{"compound": "a 3-atom Ni cluster on bare C54-TiSi2(001)", "system": "lowest form found, including any reaction with the surface", "method": "r2SCAN+rVV10", "remark": "may include a change of the surface itself; it reacts with the surface, and a lower structure may well be missing; the thin slab distorts; the surface is metastable, as it has a lower form", "d_min(Ni-Ni) in the cluster [Å]": 2.34, "minimum distance to surface Si atoms [Å]": 2.10, "Σq_Bader over the cluster atoms [e]": -2.78, "Σm_Hirshfeld over the cluster atoms (spin only) [μ_B]": 0.0, "energy to detach the cluster from the support with its shape held frozen (positive if bound) [eV]": 13.56}
{"compound": "supported Ni_5 cluster on W(110) with a half-monolayer (2×1) adlayer of O in 3-fold hollows", "system": "most favorable lying-down configuration", "method": "r2SCAN+rVV10", "remark": "the flat form isn't level", "d_min(Ni-Ni) in the cluster [Å]": 2.32, "minimum distance to surface O atoms [Å]": 1.91, "Σq_Bader over the cluster atoms [e]": 0.03, "Σm_Hirshfeld over the cluster atoms (spin only) [μ_B]": 2.7, "energy to detach the cluster from the support with its shape held frozen (positive if bound) [eV]": 10.52}
{"compound": "Ni_2 adsorbed on 4H-SiC(0001) precovered with 1 ML of H (one atop each topmost Si)", "system": "putative global minimum, including any reaction with the surface", "method": "r2SCAN+rVV10", "remark": "it reacts with the surface, and a lower structure may well be missing", "d_min(Ni-Ni) in the cluster [Å]": 2.52, "minimum distance to surface H atoms [Å]": 1.62, "Σq_Bader over the cluster atoms [e]": 0.06, "Σm_Hirshfeld over the cluster atoms (spin only) [μ_B]": 0.0, "energy to detach the cluster from the support with its shape held frozen (positive if bound) [eV]": 4.67}